Calculated properties

Q: What does r²SCAN give for tetragonal In₂Cu₂NiPdZr₂ (P-4m2)?
A: The near-Fermi-level density of states (DOS, window half-width ≈ 0.4 eV) is 0.415 states/eV per atom.

Q: What does HSE06 give for sulfur on the tellurium site (STe) in tetragonal zirconium telluride Zr₃Te (P4/mmm) (1 in 8)?
A: The near-Fermi-level density of states (DOS, window half-width ≈ 0.4 eV) is 0.622 states/eV per atom.